Computed values

compound, symmetry, system, method, remark, result
the aqueous equilibrium [Sn(H2O)5]²⁺ + NH3 ⇌ [Sn(NH3)(H2O)5]²⁺, -, -, r2SCAN-D4/SMD//B3LYP-D4 with 12 explicit outer waters, the same calculation in ωB97M-V/SMD missed its lab check; the method's mean absolute error on like measurements is 1.9 log units, binding constant expressed as log10 K at 25 °C -0.8
a free-standing (111) film of 5 cation layers cut from polar orthorhombic (Pca21) HfO2, -, "polar axis c, with 1 × (3 O replaced by 2 N) on each face per 45 Å² cell", r2SCAN+rVV10, not checked against measurements, "mean cation–O bond length for 4-coordinate O on the positively polarized surface 2.29 Å; avg. Bader charge of O (CN = 4, +P surface) -1.37 e"
single gas-phase pair of neutral Li and Sb atoms, -, "lowest electronic state found, head-on collision, by centre-of-mass energy", scalar-relativistic CCSD(T), not checked against measurements, r_min at 1 eV 1.857 Å; r_min at 3 eV 1.676 Å; r_min at 10 eV 1.336 Å; r_min at 30 eV 1.035 Å; r_min at 100 eV 0.762 Å; r_min at 300 eV 0.534 Å
N on Si's site with added H near the interface of HfO2/SiO2 on Si0.75Ge0.25(001) strained to Si, -, "2.7 Å into the Si0.75Ge0.25 from interface 1, the upper (001) face of Si0.75Ge0.25 against SiO2", HSE06, one site in one model; not checked against measurements, "dissociation energy for release of a free H atom, defect charge q = 0 in both initial and final states 3.10 eV; energy released on binding a free H atom when E_F lies at the top of the Si0.75Ge0.25 valence band 3.10 eV; binding energy relative to an isolated H atom with the Fermi level at midgap of Si0.75Ge0.25 (positive = bound) 3.10 eV; E_bind(H) (isolated-atom reference, exothermic positive, E_F = E_CBM of Si0.75Ge0.25) 2.73 eV"
gaseous SnF4(NHMe2), -, name: (dimethylamine)tetrafluorotin, ωB97X-D3(BJ), -, largest F–Sn–N bond angle 179 °
IGZO, P2/m, "technetium substituting for gallium, no cation disorder, net spin moment per supercell 2 μB in charge state +2 and 3 μB in charge state +1", HISS, this method missed its lab check, double donor level (+2/+1) above E_v 2.34 eV; double donor level (+2/+1) below E_c 1.70 eV
bare Co(0001), -, "ordered monolayer of the sulfonic acid C4H10O3S (R-SO3H → RSO3* + ½ H2, R = butyl)", rev-vdW-DF2, "not checked against measurements; a small difference, which magnifies errors", differential reaction energy per molecule from 3.17 to 3.81 molecules/nm² (negative = favorable) -1.1 eV; differential reaction energy per molecule from 3.81 to 4.76 molecules/nm² (negative = favorable) -1.9 eV
electron-impact dissociative attachment of SnH2I gas forming SnH2 and I⁻, -, -, CCSD(T)//ωB97X-D3(BJ), not checked against measurements, thermodynamic threshold energy at 0 K -1.31 eV
gas-phase reaction TiCp(OMe)3 → Ti(OMe)3 + Cp, -, -, ωB97M(2)//PBE0-D3(BJ), not checked against measurements, BDE_298 310.7 kJ mol⁻¹
wurtzite ZnO, P63mc, "point defect Cu_i, charge +1", PBEsol, -, d(Cu–Zn) for the 2nd closest Zn atom 2.40 Å; radial Cu–Zn force constant k_r (2nd closest neighbouring Zn atom) 4.3 eV/Å²
clean TiN (100) facet, -, "reaction SiMe2(nBu)(NMe2) → C8H20NSi* + H* (by C-H scission, on the surface's metal atoms; SiMe2(nBu)(NMe2) = butyl(dimethylamino)dimethylsilane), 1.16 nm² cell", RPBE//r2SCAN+rVV10, r2SCAN+rVV10 missed its lab check on barriers; crowded by its periodic images, activation barrier relative to the adsorbed state 1.76 eV; E_TS − E(separated reactants) 2.69 eV
clean germanium (001) surface with a 2×1 reconstruction, -, "reaction 2 P (top layer) → P2(g) + a dimer vacancy (desorption of a group V dimer) at the two atoms of one dimer (bare P and bare P), 2.56 nm² cell", rev-vdW-DF2//r2SCAN+rVV10, not checked against measurements; no saddle was found, reaction barrier 3.42 eV